DFT results

| Compound | Symmetry | Theory | Remark | Formation energy [eV per atom] |
|---|---|---|---|---|
| CsKTlTaSe4 | I222, orthorhombic | DFT (PBEsol) | - | -0.91 |
| Ni3PdCd8 | Pm-3m, cubic | MACE-MPA-0 (machine-learned potential) | - | 0.04 |
| ordered MgLaAuSi1.5Ge0.5 | C2, monoclinic | r2SCAN meta-GGA | - | -0.67 |
| TiMnGa | I4mm | HSE06 hybrid DFT | - | 0.15 |
| ZrNbCGe | P-3m1 | SG4 | - | -0.79 |
| SrCd2As2 | R-3m | optB88-vdW | - | -0.50 |
| Ga3AlP3N | Amm2 | r2SCAN meta-GGA | - | -0.49 |
| Y4Zr4Pb3Sb | I4mm | vdW-DF-C09 | doubtful: it includes the strain energy of another functional's geometry | -0.57 |
| ordered TaVGe0.5Si0.5 | P4mm, tetragonal | DFT (PBEsol) | - | -0.52 |
| Ti2Rh2Co3Ni | Fmmm, orthorhombic | r²SCAN+rVV10 | - | -0.34 |
| In4SnO8 | C2/m, monoclinic | MACE-MPA-0 (machine-learned potential) | - | -1.70 |
| W3Mo3Al2C4 | P3m1 | PET-MAD-S 1.6 (machine-learned potential) | - | -0.02 |
| Ag2SiSTe2 | Cmc2_1, orthorhombic | r2SCAN meta-GGA | - | -0.19 |
| Na2GeTeO6 | R-3, rhombohedral | r2SCAN meta-GGA | - | -1.56 |
| InGaAl4P2Bi4 | Cm | r2SCAN meta-GGA | - | -0.16 |
| SrRuRhP2 | I-4m2, tetragonal | HSE06 hybrid DFT | - | -1.13 |